DFT results

At the HSE06 + one-dimensional multiphonon theory level, gallium at the phosphorus position (GaP) in zinc-blende indium phosphide [F-43m] (overall spin moment 0 μB when the defect charge is +4, 1 μB when it is +3, metastable arrangement when it is +3) (remark: it has rearranged away from the named sites; one charge is never the lowest (negative U); such values missed their lab check badly, and real capture can be far faster) shows a hole-capture cross section of the +3 charge state at 300 K, direct multiphonon process of 2.5e-18 cm², a hole-capture cross section of the +3 charge state at 150 K, direct multiphonon process of 4.1e-19 cm², a hole-capture cross section of the +3 charge state at 450 K, direct multiphonon process of 5.2e-18 cm², a hole trapping coefficient at 300 K via direct multiphonon emission, trap charge state +3 prior to capture of 3.5e-11 cm³/s and an Ea of the hole-capture cross-section σp(T) around 300 K (initial charge state q = +3) of 0.05 eV.
At the r2SCAN level, the 12 In atoms in amorphous oxide with a metal composition of In:Ga:Zn = 1:1:4 (defect-free quenched configuration #3) (remark: not checked against measurements; a learned potential made the glass) shows a mean initial-state ΔEB(In 1s) for the 8 sites with In–O coordination number 5 (zero at the mean of all In sites) of 0.09 eV and a mean initial-state ΔEB(In 1s) for the 4 sites with In–O coordination number 6 (zero at the mean of all In sites) of -0.18 eV.